First-principles data

[DFT-r2SCAN] Hg2Mg4SeTe5 (space group P3m1): calculated electronic band gap = 0.60 eV
[sX-LDA] Hg2Pb3S4Se (space group I-4m2): calculated electronic band gap = 1.01 eV
[TASK] Hg3ZnS3Te (space group Pm): calculated electronic band gap = 0.53 eV
[DFT-r2SCAN] SrPbMo2O8 (space group I-4), +1.6% [001] uniaxial strain: calculated electronic band gap = 3.37 eV
[DD-r2SCANH+SOC] alpha-Na2UO4, shear strain of +3% between the [010] and [100] directions: calculated electronic band gap = 4.84 eV
[MS1] Pb2HfTiO6 (space group Fm-3m): calculated electronic band gap = 2.75 eV
[DD-RSH-CAM] K2CdSnCl6 (space group R3), using the K2CdSnBr6 cell parameters: calculated electronic band gap = 4.65 eV
[DFT-HSE06] Mg5S2SeTe2 (space group C2/m): calculated electronic band gap = 1.36 eV
[PBE0] trippkeite CuAs2O4: calculated electronic band gap = 4.35 eV
[DFT (LDA)] CBr3F (space group Pnma), at 6 gigapascals: calculated electronic band gap = 3.11 eV
[r2SCAN0] NaRuO3 (space group P21/c) (remark: doubtful): calculated electronic band gap = 1.16 eV
[DFT-HSE06] VMnAl2 (space group P4/mmm), +3% biaxial strain in the (001) plane: calculated electronic band gap = 0.00 eV
[DFT (LDA)] Fe6AlGe (space group P4/mmm): calculated electronic band gap = 0.00 eV
[DFT (LDA)] Yb2Co3NiSi4 (space group C222) (remark: 4f levels left out): calculated electronic band gap = 0.00 eV
[rVV10] C4H21NO6 (space group P21/m) (remark: doubtful: the cell isn't fully relaxed): calculated electronic band gap = 4.17 eV
[DFT (LDA)] ZnBi2O6 (space group C2): calculated electronic band gap = 0.00 eV; vs experiment: ZnBi2O6 (P42/mnm): band gap = 1.8 eV (approximate, n-type conducting)